First-principles data

rhombohedral ordered Hf0.5Zr0.5C (R-3m, rhombohedral), (10-10) surface, 4.7 Å thick by DFT-PBE (remark: doubtful: it includes the strain energy of another functional's geometry) => E_surf 3.98 J/m²